Computed values

HfFe2P2 (space group Pnma)
functional: r2SCAN meta-GGA
bulk elastic modulus: 229 GPa